Task: estimate the LDA result for Ti2RuNiAl2 (P-6m2).
Answer: atomic volume 13.7 Å³/atom